Computed values

N2 on Ir(111) precovered with 0.25 ML O in fcc sites, (2×2) cell, not dissociated, surface concentration 0.98E14 cm-2 / vdW-DF2 / d_min(N_ads-Ir_surf): 2.02 angstrom